Computed values

At the ωB97M-V/C-PCM//B3LYP-D4 level, the aqueous cleavage of the Si-N bond of Si(CH2SiH3)(OH)2-NHSiH3 (a cluster model of SiCN) by H2PO4⁻ (3 further explicit waters, etchant at 1 mol/L, associative path) (remark: this method missed its lab check; in ωB97M-V/SMD it lies below a neighboring minimum, so is no barrier from that side) shows a Gibbs free energy of TS2 (Si–N bond cleavage) relative to the separated reactants at 25 °C of 2.5 kJ/mol. At the ωB97M-V/C-PCM//B3LYP-D4 level, the Ge-O hydrolysis step in acidic wet etching of GeO2 (modeled by the Ge(OGeH3)(OH)2-OGeH3 cluster) with aqueous H3O⁺ (3 extra explicit H2O, [etchant] = 1 M, associative pathway) (remark: this method missed its lab check; in ωB97M-V/SMD it lies below a neighboring minimum, so is no barrier from that side; probably too high, as the hydronium must stay beside the bond) shows a Gibbs free energy of the second transition state (H transfer) relative to the separated reactants at 25 °C of 44.2 kJ/mol. According to ωB97M-V/C-PCM//B3LYP-D4, Si(SiH3)3-Br + HF2⁻ (Si-Br cleavage in water, cluster model of halogen-etched Si) (4 extra explicit H2O, [etchant] = 1 M, associative pathway) (remark: this method missed its lab check; no saddle was found, so a constrained structure stands in for it) has a Gibbs free energy of TS2 (Si–Br bond cleavage) relative to the separated reactants at 25 °C of -15.6 kJ/mol. According to PBE0-D3(BJ)/SMD//B3LYP-D4, the Si-Ge hydrolysis step in acidic wet etching of SiGe (modeled by the SiH(GeH3)(OH)-GeH3 cluster) with aqueous H3O⁺ (reactants plus 3 explicit H2O, etchant conc. 1 M, direct non-adduct route) (remark: this method missed its lab check; in ωB97M-V/SMD it lies below a neighboring minimum, so is no barrier from that side; probably too high, as the hydronium must stay beside the bond) has a Gibbs energy ΔG at 25 °C of transition state 2 (2 hydrogen transfers) referenced to infinitely separated reactants of 105.6 kJ/mol. According to LC-ωPBE-D3(BJ)/SMD//B3LYP-D4, the wet-etch step in which aqueous HF2⁻ and NH4⁺ together break the Si-Ge bond of the SiGe model Si(GeH3)2(OH)-GeH3 (reactants plus 3 explicit H2O, preformed etchant complex conc. 1 M, associative mechanism) (remark: this method missed its lab check; no saddle was found, so a constrained structure stands in for it) has a Gibbs free energy of TS2 (Si–Ge bond cleavage) relative to the separated reactants at 25 °C of 83.4 kJ/mol. According to ωB97M-V/C-PCM//B3LYP-D4, the aqueous cleavage of the Ge-O bond of Ge(OH)3-OSiH3 (a cluster model of SiGe's oxide) by OH⁻ (4 further explicit waters, etchant at 1 mol/L, associative path) (remark: this method missed its lab check; in ωB97M-V/SMD it lies below a neighboring minimum, so is no barrier from that side) has a Gibbs free energy of the second transition state (H transfer) relative to the separated reactants at 25 °C of -0.8 kJ/mol. According to PBE0-D3(BJ)/SMD//B3LYP-D4, the wet-etch reaction in which aqueous NH2O⁻ breaks the Ge-Ge bond of germanium modeled as a GeH(GeH3)(OH)-GeH3 cluster (3 extra explicit H2O, [etchant] = 1 M, associative pathway) (remark: this method missed its lab check; the vibrations don't confirm a saddle) has a ΔG‡ of TS2 (Ge–Ge scission, 25 °C) measured from the separated reactants of 71.1 kJ/mol. According to r2SCAN-D4/SMD//B3LYP-D4, the aqueous cleavage of the Si-H bond of SiH(SiH3)2-H (a cluster model of silicon) by OH⁻ (2 further explicit waters, etchant at 1 mol/L, associative path) (remark: this method missed its lab check; no saddle was found, so a constrained structure stands in for it) has a Gibbs free energy of TS2 (Si–H bond cleavage) relative to the separated reactants at 25 °C of 47.4 kJ/mol.